Relaxed structures from a DFT study of the reaction Si2H6(g) → SiH3* + SiH3* (dissociative adsorption; SiH3 goes to the N atom and SiH3 to the Ga atom) at two bonded surface atoms (bare Ga and bare N) on clean GaN(11-20)

They can include metastable forms, forms that only their symmetry keeps from distorting, and reference structures, such as a clean host or a free molecule. Many lattices were held, and may come from another functional. Learned potentials proposed many of the starting structures, and made any amorphous part.

A slab (40 Ga, 22 H, 40 N and 2 Si atoms), relaxed in r2SCAN+rVV10 with the first 32 atoms held:
104
Lattice="11.0051 0 0 0 10.3482 0 0 0 22.5" pbc="T T F"
H 3.844 2.071 6
H 9.347 2.071 6
H 1.658 4.658 6
H 7.161 4.658 6
H 3.844 7.245 6
H 9.347 7.245 6
H 1.658 9.832 6
H 7.161 9.832 6
H 1.394 2.281 6.458
H 6.897 2.281 6.458
H 4.109 4.868 6.458
H 9.611 4.868 6.458
H 1.394 7.455 6.458
H 6.897 7.455 6.458
H 4.109 10.042 6.458
H 9.611 10.042 6.458
Ga 0.917 0 7.284
Ga 6.42 0 7.284
N 0.917 1.949 7.284
N 6.42 1.949 7.284
Ga 4.585 2.587 7.284
Ga 10.088 2.587 7.284
N 4.585 4.536 7.284
N 10.088 4.536 7.284
Ga 0.917 5.174 7.284
Ga 6.42 5.174 7.284
N 0.917 7.123 7.284
N 6.42 7.123 7.284
Ga 4.585 7.761 7.284
Ga 10.088 7.761 7.284
N 4.585 9.71 7.284
N 10.088 9.71 7.284
Ga 3.645 0.025 8.873
Ga 9.148 0.028 8.875
N 3.684 1.973 8.893
N 9.19 1.975 8.898
Ga 1.85 2.618 8.875
Ga 7.357 2.62 8.874
N 1.82 4.564 8.896
N 7.309 4.565 8.903
Ga 3.653 5.203 8.873
Ga 9.144 5.2 8.872
N 3.689 7.148 8.897
N 9.19 7.148 8.893
Ga 1.853 7.788 8.875
Ga 7.357 7.785 8.876
N 1.813 9.736 8.895
N 7.316 9.733 8.894
Ga 0.899 0.034 10.465
Ga 6.412 0.021 10.47
N 0.93 1.986 10.465
N 6.439 1.973 10.464
Ga 4.604 2.603 10.455
Ga 10.093 2.617 10.479
N 4.586 4.555 10.472
N 10.073 4.567 10.455
Ga 0.902 5.21 10.466
Ga 6.426 5.212 10.508
N 0.931 7.162 10.463
N 6.436 7.159 10.462
Ga 4.604 7.797 10.467
Ga 10.092 7.795 10.468
N 4.564 9.748 10.467
N 10.065 9.748 10.468
Ga 3.665 5.222 12.033
Ga 3.65 0.009 12.116
Ga 9.148 0.022 12.12
N 3.652 1.977 12.073
N 9.173 1.973 12.1
Ga 1.823 2.621 12.11
Ga 7.357 2.621 12.097
N 1.853 4.569 12.068
N 7.322 4.558 12.093
Ga 9.16 5.195 12.094
N 3.668 7.146 12.071
N 9.168 7.145 12.075
Ga 1.844 7.798 12.106
Ga 7.332 7.751 12.131
N 1.825 9.746 12.079
N 7.332 9.714 12.082
Ga 4.747 2.678 13.442
Ga 6.229 0.113 13.451
Ga 0.726 0.161 13.463
Ga 10.235 2.756 13.516
Ga 0.778 5.341 13.477
Ga 4.771 7.862 13.489
Ga 10.266 7.91 13.454
N 6.408 1.941 13.64
N 10.105 4.587 13.64
N 0.922 1.978 13.679
N 4.54 4.55 13.713
N 6.428 7.086 13.663
N 0.945 7.166 13.668
N 4.556 9.694 13.672
N 10.063 9.725 13.675
Ga 6.606 5.217 13.824
H 2.22 4.818 15.028
Si 3.694 5.149 15.09
H 3.746 6.654 15.089
H 8.542 2.909 15.201
Si 7.645 4.03 15.651
H 4.214 4.65 16.381
H 6.635 3.39 16.544
H 8.483 4.913 16.508
